DFT results

With r2SCAN+rVV10, we obtain for a neutral Rh vacancy (14-fold site) in CrRh4Ga3 [R-3m] (32-atom cell, from the pure elements) an E<sub>f</sub> of 1.82 eV.
Calculations on a (100)-oriented surface of stannite Cu<sub>2</sub>HgGeS<sub>4</sub> (5.5 Å thick film) with r2SCAN meta-GGA yield an E<sub>vac</sub> − E<sub>CBM</sub> of 4.76 eV.